Simulation summary

| Formula | Symmetry | Case | Functional | Remark | Computed minimum direct energy gap [eV] |
|---|---|---|---|---|---|
| trigonal SrNa$_{2}$S$_{2}$ | P$\bar{3}$m1 | - | LDA | - | 2.695 |
| rhombohedral NaLiCa$_{2}$I$_{6}$ | R3 | - | r²SCAN | - | 4.699 |
| trigonal Hg$_{2}$Be$_{2}$SeTe$_{3}$ | P3m1 | (10$\bar{1}$0) biaxial strain, ε = +0.8% | HSE06 | - | 0.356 |
| orthorhombic IF$_{5}$ | Cmc2$_{1}$ | external pressure of 3 GPa | GW (G0W0@r2SCAN) | - | 8.214 |
| Cd5Zn2Se7 | R3m | +1.5% biaxial strain in the (0001) plane, other dimensions held | r²SCAN | - | 1.029 |
| orthorhombic BaSrRhH$_{5}$ | Imm2 | uniaxial strain ε = +2.4% along [100] | HSE06 | doubtful: the k-points may have missed a band edge, or a crossing of bands | 1.300 |
| tetragonal Hf$_{2}$GeSiO$_{8}$ | P$\bar{4}$m2 | - | mBJ | - | 4.832 |
| rhombohedral Cu$_{3}$NbSeTe$_{3}$ | R3m | - | r²SCAN | - | 1.647 |